Simulation summary

Formula  System  Functional  Hirshfeld fragment spin population ρ_spin of the hydroxo ligand  Hirshfeld spin population on each isopropoxo ligand
gaseous NbO(OH)(OiPr)2⁻  doublet, anion of: hydroxodiisopropoxooxoniobium  ωB97X-D3(BJ)  0.05  0.07